{"formula": "CsYbP2O7", "sg": "P21/c", "xc": "DFT-r2SCAN", "width of the fully spin-polarized energy window below the VBM [eV]": 0.34, "E_CBM(opposite spin) − E_CBM [eV]": 4.57}
{"formula": "TlBSe4", "sg": "C2/c", "xc": "r2SCAN+rVV10", "in-plane electron mass [m_e]": 0.45, "electron effective mass for density of states calculations [m_e]": 1.4, "effective density of states for electrons at room temperature [cm⁻³]": 4e+19, "energy separation to the next conduction band [eV]": 0.53, "mh [m_e]": 1.1, "in-plane effective mass of holes [m_e]": 0.91}
{"formula": "BiCoF6", "sg": "P-1", "xc": "r2SCAN+U", "Pugh's ratio B/G": 1.08, "longitudinal speed of sound [km/s]": 2.81, "speed of sound (transverse waves) [km/s]": 1.81, "vm [km/s]": 1.98, "ΘD [K]": 241, "minimum lattice thermal conductivity [W/m-K]": 0.60}
{"formula": "C8H5Cl2NO", "sg": "P21/c, #14", "xc": "r2SCAN+rVV10", "number of electrons in occupied 2p states per C atom": 2.6, "mean energy of the filled carbon 2p states measured from the valence band edge [eV]": -5.10, "number of electrons in occupied 1s states per H atom": 0.6, "mean energy of the filled hydrogen 1s states measured from the valence band edge [eV]": -6.13, "number of electrons in occupied 2p states per O atom": 4.6, "mean energy of the filled oxygen 2p states measured from the valence band edge [eV]": -3.90}